DFT results

At the rev-vdW-DF2 level, 3-layer InSe with AbbA BccB CaaC stacking (notation starts at the bottom, capitals mark anions, charge added by symmetric dual gating, carriers thermalized at 300 K, structure kept fixed) (remark: not checked against measurements) shows a share of the carriers on layer 1 from the bottom with 1×10¹³ electrons per cm² of 0.31, a share of the carriers on layer 2 from the bottom with 1×10¹³ electrons per cm² of 0.36, a share of the carriers on layer 3 from the bottom with 1×10¹³ electrons per cm² of 0.34, a share of the carriers on layer 1 from the bottom with 3×10¹³ electrons per cm² of 0.32, a share of the carriers on layer 2 from the bottom with 3×10¹³ electrons per cm² of 0.34 and a share of the carriers on layer 3 from the bottom with 3×10¹³ electrons per cm² of 0.34.

At the rev-vdW-DF2 with spin-orbit coupling level, a stack of 3 MoS2 monolayers arranged AbA, BcB, CaC from bottom to top (notation starts at the bottom, capitals mark anions, charge added by symmetric dual gating, carriers thermalized at 300 K, structure kept fixed) (remark: not checked against measurements) shows a share of the carriers on layer 1 from the bottom with 1×10¹³ electrons per cm² of 0.41, a share of the carriers on layer 2 from the bottom with 1×10¹³ electrons per cm² of 0.42, a share of the carriers on layer 3 from the bottom with 1×10¹³ electrons per cm² of 0.17, a share of the carriers on layer 1 from the bottom with 3×10¹³ electrons per cm² of 0.40, a share of the carriers on layer 2 from the bottom with 3×10¹³ electrons per cm² of 0.38 and a share of the carriers on layer 3 from the bottom with 3×10¹³ electrons per cm² of 0.22.

At the DFT (LDA) level, a 3-layer stack of WSe2 in AbA BcB AbA stacking (sites lettered from the bottom, anions in capitals, doped by two symmetric gates, carriers at 300 K, atoms held fixed) (remark: not checked against measurements) shows a share of the carriers on layer 1 from the bottom with 1×10¹³ electrons per cm² of 0.31, a share of the carriers on layer 2 from the bottom with 1×10¹³ electrons per cm² of 0.38, a share of the carriers on layer 3 from the bottom with 1×10¹³ electrons per cm² of 0.31, a share of the carriers on layer 1 from the bottom with 3×10¹³ electrons per cm² of 0.32, a share of the carriers on layer 2 from the bottom with 3×10¹³ electrons per cm² of 0.35 and a share of the carriers on layer 3 from the bottom with 3×10¹³ electrons per cm² of 0.32.

According to rev-vdW-DF2, a 3-layer stack of H-MoTe2 in AbA BcB AbA stacking (notation starts at the bottom, capitals mark anions, charge added by symmetric dual gating, carriers thermalized at 300 K, structure kept fixed) (remark: not checked against measurements) has a share of the carriers on layer 1 from the bottom with 1×10¹³ electrons per cm² of 0.31, a share of the carriers on layer 2 from the bottom with 1×10¹³ electrons per cm² of 0.38, a share of the carriers on layer 3 from the bottom with 1×10¹³ electrons per cm² of 0.31, a share of the carriers on layer 1 from the bottom with 3×10¹³ electrons per cm² of 0.33, a share of the carriers on layer 2 from the bottom with 3×10¹³ electrons per cm² of 0.35 and a share of the carriers on layer 3 from the bottom with 3×10¹³ electrons per cm² of 0.33.